Computed values

We ran r2SCAN meta-GGA on Na3Mn2CrS6 [C2/m] and found that its electron effective mass along b is 0.94 m₀, its electron effective mass along a direction 3° from [101] is 1.1 m₀ and its electron effective mass along a direction 8° from [10−1] is 2.1 m₀.

When Pd2ZrTe3 (palladium zirconium telluride) [P2_1/m, no. 11] is calculated with r2SCAN+rVV10, the reflectance at 450 nm is 41 %, the reflectance at 550 nm is 36 %, the reflectance at 633 nm is 31 % and the reflectance at 650 nm is 30 %.